Task: estimate the ωB97M-V/SMD//B3LYP-D4 with no outer waters result for aqueous [Pb(C2H3O2)(OH)(H2O)] (roughly seesaw, singlet, ligand bound by 2 carboxyl O; ligand, in any protonation state: acetate).
Answer: lowest Wiberg bond index (WBI) among the Pb–carboxyl O bonds 0.18, WBI_max for Pb–O(carboxyl) 0.30, Pb–hydroxido Wiberg BO 0.60 and WBI for the Pb–O<sub>water</sub> bond 0.20